We ran HSE on Ca2TiSiO6 [I4/m] and found that its heat of formation is -3.12 eV per atom.
When K2PdC2 [P-3m1, #164] is calculated with DD-RSH-CAM with spin-orbit coupling, the computed DD-RSH-CAM minimum direct gap minus fundamental gap is 0.05 eV.